Computed values

- α-quartz SiO2 (P3221), Al on Si's site next to C on Si's site, charge +1, spin 1, about C1 symmetry, nucleus: O with 1 Si at 1.60 Å and 1 Al at 1.68 Å, 5.17 Å from the atom with the most spin: r2SCAN on HSE06 geometries (remark: in a test radical the isotropic part was over 25% off the all-electron value) ¹⁷O A_iso -5.96 MHz, anisotropic ¹⁷O hyperfine coupling constant b (A∥ = a + 2b) -9.41 MHz
- monoclinic HfO2 (P21/c), interstitial N, charge 0, spin 1/2, about C1 symmetry, nucleus: O with 3 Hf at 2.04 to 2.10 Å, 3.7 Å from the atom with the most spin: PBEsol on HSE06 geometries ¹⁷O A_iso -1.85 MHz, anisotropic ¹⁷O hyperfine coupling constant b (A∥ = a + 2b) -1.58 MHz, C_Q(¹⁷O) -0.83 MHz, N↑ − N↓ in the atom's Voronoi cell 0.009 electrons